Computed values

cubic Al in Fm-3m, impurity-diffusion jump of one titanium atom into a neighboring aluminum vacancy, jump vector (0, 0.5, 0.5) in fractional coordinates, jump length 2.83 Å by LAK + a wind-force scattering model (remark: the same calculation in r2SCAN missed its lab check) → wind effective charge–resistivity product K for current along the hop direction (negative if the atom is pushed with the electrons) -709 μΩ-cm
orthorhombic Al3Ni in Pnma, migration of a lattice Al atom into a neighboring V_Al site, atomic jump of 2.78 Å from the 4c to the 8d aluminum position, jump vector [0.16, 0.19, 0.45] in units of the cell vectors by PBEsol + a wind-force scattering model (remark: the same calculation in r2SCAN missed its lab check; its sign is often wrong in transition metals) → wind effective charge–resistivity product K for current along the hop direction (negative if the atom is pushed with the electrons) -130 μΩ-cm
orthorhombic Ni2Si in Pnma, migration of a lattice Si atom into a neighboring V_Si site, jump vector (-0.5, 0, 0.27) in fractional coordinates, jump length 3.11 Å by r²SCAN + a wind-force scattering model (remark: this method missed its lab check; may depend on the cell's size; its sign is often wrong in transition metals) → wind effective charge–resistivity product K for current along the hop direction (negative if the atom is pushed with the electrons) 120 μΩ-cm, electron-wind parameter K (Z*w ρ) for I ∥ a, counted negative when the wind drives the atom along the electron flow 62 μΩ-cm, K (= ρ·Z_wind, j ∥ c, negative along the electron flow) 217 μΩ-cm
cubic Ag in Fm-3m, impurity-diffusion jump of one nickel atom into a neighboring silver vacancy, jump vector (0, 0.5, 0.5) in fractional coordinates, jump length 2.9 Å by r²SCAN + a wind-force scattering model (remark: this method missed its lab check; rough, as its electronic state may switch along the path; not relaxed in its magnetic state) → wind effective charge–resistivity product K for current along the hop direction (negative if the atom is pushed with the electrons) -91 μΩ-cm
cubic Rh in Fm-3m, impurity-diffusion jump of one aluminum atom into a neighboring rhodium vacancy, jump vector (0, 0.5, 0.5) in fractional coordinates, jump length 2.69 Å by LAK + a wind-force scattering model (remark: the same calculation in r2SCAN missed its lab check; its sign is often wrong in transition metals) → wind effective charge–resistivity product K for current along the hop direction (negative if the atom is pushed with the electrons) 47 μΩ-cm
cubic Nb3Al in Pm-3n, migration of a lattice Nb atom into a neighboring V_Nb site, jump vector (0.5, 0, 0) in fractional coordinates, jump length 2.59 Å by PBEsol + a wind-force scattering model (remark: the same calculation in r2SCAN missed its lab check; the lattice has imaginary phonons in one or more functionals; the calculated sign isn't robust; its sign is often wrong in transition metals) → wind effective charge–resistivity product K for current along the hop direction (negative if the atom is pushed with the electrons) -42 μΩ-cm
orthorhombic ZrSi2 in Cmcm, migration of a lattice Si atom into a neighboring V_Si site, Si(4c) → Si(4c), d = 3.47 Å, jump vector (0, 0.2, -0.5) in units of a, b, c, shortest Si-Si distance 2.39 Å at the initial site and 2.60 Å at the final site, Si being the nearest neighbor at both by PBEsol + a wind-force scattering model (remark: the same calculation in r2SCAN missed its lab check; the scattering model may not suit this case; its sign is often wrong in transition metals) → wind effective charge–resistivity product K for current along the hop direction (negative if the atom is pushed with the electrons) -26 μΩ-cm
orthorhombic Al2Ti in Cmmm, migration of a lattice Al atom into a neighboring V_Al site, Al start site 2b, end site 2d, hop distance 2.8 Å, Δr = (0.5, 0, 0.5) in crystal coordinates, lattice constants a < b by RPBE + a wind-force scattering model (remark: the same calculation in r2SCAN missed its lab check; the scattering model may not suit this case; its sign is often wrong in transition metals) → wind effective charge–resistivity product K for current along the hop direction (negative if the atom is pushed with the electrons) -108 μΩ-cm
trigonal Pt2Al3 in P-3m1, migration of a lattice Pt atom into a neighboring V_Pt site, jump vector (0.33, 0.67, -0.33) in fractional coordinates, jump length 2.98 Å by RPBE + a wind-force scattering model (remark: the same calculation in r2SCAN missed its lab check; its sign is often wrong in transition metals) → wind effective charge–resistivity product K for current along the hop direction (negative if the atom is pushed with the electrons) -432 μΩ-cm
cubic Ta in Im-3m, impurity-diffusion jump of one rhenium atom into a neighboring tantalum vacancy, jump vector (0.5, 0.5, 0.5) in fractional coordinates, jump length 2.86 Å by PBEsol + a wind-force scattering model (remark: the same calculation in r2SCAN missed its lab check; its sign is often wrong in transition metals) → wind effective charge–resistivity product K for current along the hop direction (negative if the atom is pushed with the electrons) 104 μΩ-cm
orthorhombic Cu3Al in Pmmn, migration of a lattice Al atom into a neighboring V_Al site, jump distance 3.63 Å, fractional displacement (-0.5, -0.5, -0.33), cell with a < b by r²SCAN + a wind-force scattering model (remark: this method missed its lab check) → wind effective charge–resistivity product K for current along the hop direction (negative if the atom is pushed with the electrons) -81 μΩ-cm, electron-wind parameter K (Z*w ρ) for I ∥ a, counted negative when the wind drives the atom along the electron flow -46 μΩ-cm, electron-wind coefficient K = Z*_wind ρ for current along b (negative for a push along the electron flow) -99 μΩ-cm, K (= ρ·Z_wind, j ∥ c, negative along the electron flow) -96 μΩ-cm
cubic Mo in Im-3m, impurity-diffusion jump of one aluminum atom into a neighboring molybdenum vacancy, jump vector (0.5, 0.5, 0.5) in fractional coordinates, jump length 2.73 Å by PBEsol + a wind-force scattering model (remark: the same calculation in r2SCAN missed its lab check; its sign is often wrong in transition metals) → wind effective charge–resistivity product K for current along the hop direction (negative if the atom is pushed with the electrons) 43 μΩ-cm
cubic Al3Lu in Pm-3m, migration of a lattice Lu atom into a neighboring V_Lu site, jump vector (1, 0, 0) in fractional coordinates, jump length 4.16 Å by LAK + a wind-force scattering model (remark: the same calculation in r2SCAN missed its lab check; another atom leaves its site on the way; its sign is often wrong in transition metals) → wind effective charge–resistivity product K for current along the hop direction (negative if the atom is pushed with the electrons) -208 μΩ-cm
Ti5Si3 in P63/mcm, jump of one host Ti atom into a neighboring Ti vacancy, 3.16 Å jump with fractional vector 0, 0.25, 0.5, from the 6g Ti site to an equivalent one by r²SCAN + a wind-force scattering model (remark: this method missed its lab check; may be far off, as the crystal has few carriers; rough, as the atom's moment jumps along the path; not relaxed in its magnetic state; its sign is often wrong in transition metals) → wind effective charge–resistivity product K for current along the hop direction (negative if the atom is pushed with the electrons) 185 μΩ-cm, K (= ρ·Z_wind, j ∥ c, negative along the electron flow) 128 μΩ-cm, wind-force coefficient K, product of the wind effective valence and the resistivity, with current normal to the c axis (negative = pushed with the electron flow) 293 μΩ-cm
Ru2Si in Pnma, jump of one host Ru atom into a neighboring Ru vacancy, 2.75 Å jump with fractional vector -0.35, 0, 0.28, from the 4c Ru site whose nearest neighbor is Si at 2.45 Å to the 4c Ru site whose nearest neighbor is Si at 2.44 Å by r²SCAN + a wind-force scattering model (remark: this method missed its lab check; may depend on the cell's size; its sign is often wrong in transition metals) → wind effective charge–resistivity product K for current along the hop direction (negative if the atom is pushed with the electrons) -75 μΩ-cm, electron-wind parameter K (Z*w ρ) for I ∥ a, counted negative when the wind drives the atom along the electron flow -93 μΩ-cm, K (= ρ·Z_wind, j ∥ c, negative along the electron flow) -61 μΩ-cm
cubic Au in Fm-3m, migration of a lattice Au atom into a neighboring V_Au site, jump vector (0, 0.5, 0.5) in fractional coordinates, jump length 2.92 Å by PBEsol + a wind-force scattering model (remark: the same calculation in r2SCAN missed its lab check) → wind effective charge–resistivity product K for current along the hop direction (negative if the atom is pushed with the electrons) -67 μΩ-cm
cubic W in Im-3m, impurity-diffusion jump of one chromium atom into a neighboring tungsten vacancy, jump vector (0.5, 0.5, 0.5) in fractional coordinates, jump length 2.74 Å by RPBE + a wind-force scattering model (remark: the same calculation in r2SCAN missed its lab check; the functionals differ widely; its sign is often wrong in transition metals) → wind effective charge–resistivity product K for current along the hop direction (negative if the atom is pushed with the electrons) -213 μΩ-cm
orthorhombic ScSi in Cmcm, migration of a lattice Si atom into a neighboring V_Si site, jump vector (-1, 0, 0) in fractional coordinates, jump length 3.99 Å by r²SCAN + a wind-force scattering model (remark: this method missed its lab check; not relaxed in its magnetic state; its sign is often wrong in transition metals) → wind effective charge–resistivity product K for current along the hop direction (negative if the atom is pushed with the electrons) -210 μΩ-cm
cubic Nb in Im-3m, impurity-diffusion jump of one iron atom into a neighboring niobium vacancy, jump vector (0.5, 0.5, 0.5) in fractional coordinates, jump length 2.86 Å by PBEsol + a wind-force scattering model (remark: the same calculation in r2SCAN missed its lab check; its sign is often wrong in transition metals) → wind effective charge–resistivity product K for current along the hop direction (negative if the atom is pushed with the electrons) 68 μΩ-cm
cubic Al3Sc in Pm-3m, migration of a lattice Al atom into a neighboring V_Al site, jump vector (0.5, 0.5, 0) in fractional coordinates, jump length 2.89 Å by RPBE + a wind-force scattering model (remark: the same calculation in r2SCAN missed its lab check; its sign is often wrong in transition metals) → wind effective charge–resistivity product K for current along the hop direction (negative if the atom is pushed with the electrons) -93 μΩ-cm
orthorhombic PtSi in Pnma, migration of a lattice Si atom into a neighboring V_Si site, jump vector (0, -1, 0) in fractional coordinates, jump length 3.61 Å by PBEsol + a wind-force scattering model (remark: the same calculation in r2SCAN missed its lab check; the crystal distorts easily, so it may depend on the cell; its sign is often wrong in transition metals) → wind effective charge–resistivity product K for current along the hop direction (negative if the atom is pushed with the electrons) -137 μΩ-cm
rhombohedral CaSi2 in R-3m, migration of a lattice Ca atom into a neighboring V_Ca site, jump vector (0, 1, 0) in fractional coordinates, jump length 3.87 Å by r²SCAN + a wind-force scattering model (remark: this method missed its lab check; the scattering model may not suit this case; may be far off, as the crystal has few carriers) → wind effective charge–resistivity product K for current along the hop direction (negative if the atom is pushed with the electrons) 52 μΩ-cm
hexagonal Ru in P6_3/mmc, impurity-diffusion jump of one rhodium atom into a neighboring ruthenium vacancy, jump vector (0.33, 0.67, 0.5) in fractional coordinates, jump length 2.64 Å by LAK + a wind-force scattering model (remark: the same calculation in r2SCAN missed its lab check; its sign is often wrong in transition metals) → wind effective charge–resistivity product K for current along the hop direction (negative if the atom is pushed with the electrons) 56 μΩ-cm
Cu in Fm-3m, jump of one solute Ni atom into a neighboring Cu vacancy, 2.53 Å jump with fractional vector 0, 0.5, 0.5 by PBEsol + a wind-force scattering model (remark: the same calculation in r2SCAN missed its lab check) → wind effective charge–resistivity product K for current along the hop direction (negative if the atom is pushed with the electrons) -157 μΩ-cm
orthorhombic HfAl in Cmcm, migration of a lattice Al atom into a neighboring V_Al site, jump vector (0, 0.14, 0.5) in fractional coordinates, jump length 2.62 Å by LAK + a wind-force scattering model (remark: the same calculation in r2SCAN missed its lab check; its sign is often wrong in transition metals) → wind effective charge–resistivity product K for current along the hop direction (negative if the atom is pushed with the electrons) -79 μΩ-cm
cubic Ir in Fm-3m, impurity-diffusion jump of one aluminum atom into a neighboring iridium vacancy, jump vector (0, 0.5, 0.5) in fractional coordinates, jump length 2.72 Å by r²SCAN + a wind-force scattering model (remark: this method missed its lab check; its sign is often wrong in transition metals) → wind effective charge–resistivity product K for current along the hop direction (negative if the atom is pushed with the electrons) 48 μΩ-cm
tetragonal Al3Zr in I4/mmm, migration of a lattice Al atom into a neighboring V_Al site, 2.93 Å hop from the 4d to the 4e Al sublattice, along (-0.5, 0, 0.12) in crystal coordinates, Al3Zr-type (D0_23) structure by LAK + a wind-force scattering model (remark: the same calculation in r2SCAN missed its lab check; the scattering model may not suit this case; its sign is often wrong in transition metals) → wind effective charge–resistivity product K for current along the hop direction (negative if the atom is pushed with the electrons) -85 μΩ-cm
orthorhombic YSi in Cmcm, migration of a lattice Si atom into a neighboring V_Si site, jump vector (-1, 0, 0) in fractional coordinates, jump length 4.28 Å by r²SCAN + a wind-force scattering model (remark: this method missed its lab check; not relaxed in its magnetic state; the calculated sign isn't robust; its sign is often wrong in transition metals) → wind effective charge–resistivity product K for current along the hop direction (negative if the atom is pushed with the electrons) -23 μΩ-cm
cubic IrAl in Pm-3m, migration of a lattice Al atom into a neighboring V_Al site, jump vector (1, 0, 0) in fractional coordinates, jump length 2.99 Å by r²SCAN + a wind-force scattering model (remark: this method missed its lab check; the scattering model may not suit this case; the calculated sign isn't robust; its sign is often wrong in transition metals) → wind effective charge–resistivity product K for current along the hop direction (negative if the atom is pushed with the electrons) -1 μΩ-cm
monoclinic CuAl in C2/m, migration of a lattice Al atom into a neighboring V_Al site, Al(2d) → Al(4i), d = 2.88 Å, Δr = (-0.12, 0, -0.5) in fractional coordinates, final site with shortest bond to Cu of 2.50 Å, monoclinic angle β = 125° by LAK + a wind-force scattering model (remark: the same calculation in r2SCAN missed its lab check) → wind effective charge–resistivity product K for current along the hop direction (negative if the atom is pushed with the electrons) -67 μΩ-cm
orthorhombic TiSi in Pnma, migration of a lattice Si atom into a neighboring V_Si site, jump vector (0.5, 0, -0.21) in fractional coordinates, jump length 3.42 Å by PBEsol + a wind-force scattering model (remark: the same calculation in r2SCAN missed its lab check; may be far off, as the crystal has few carriers; its sign is often wrong in transition metals) → wind effective charge–resistivity product K for current along the hop direction (negative if the atom is pushed with the electrons) 87 μΩ-cm
rhombohedral Al5Mo in R-3c, migration of a lattice Al atom into a neighboring V_Al site, 2.76 Å hop from the 12c to the 18e Wyckoff position of Al, displacement (0.32, 0.33, -0.09) in fractional coordinates by RPBE + a wind-force scattering model (remark: the same calculation in r2SCAN missed its lab check; the calculated sign isn't robust; its sign is often wrong in transition metals) → wind effective charge–resistivity product K for current along the hop direction (negative if the atom is pushed with the electrons) -4 μΩ-cm